Formula  Symmetry  Theory  Volume [Å³ per atom]
cubic Hg3 Se4 Zn1  P-43m, no. 215  HSEsol  26.7
orthorhombic O5 Sr1 V2  Pmmn, no. 59  r2SCAN  13.3
rhombohedral Hg1 O2 Zn1  R-3m, no. 166  r2SCAN  13.4
LiCd3  P63/mmc  r2SCAN  19.6
monoclinic Bi1 Ca2 Ho1 Mn4 O12  Pm, no. 6  r2SCAN  10.9
hexagonal Re3 Rh1  P6<sub>3</sub>/mmc, no. 194  r2SCAN  14.4
Pr2PdAs2  P63/mmc  r2SCAN  24.5
tetragonal O4 Th1 Ti1  I4<sub>1</sub>/amd, no. 141  HSE06  14.8
trigonal Ne1 P2  P-3m1, no. 164  r2SCAN+D4  22.9
trigonal Al1 Ge1 O3  P-31m, no. 162  r2SCAN  12.5
monazite-type LaAsO4  P21/c  r2SCAN  13.9
tetragonal B3 Fe1 Mo4  I4/mcm, no. 140  r2SCAN  11.1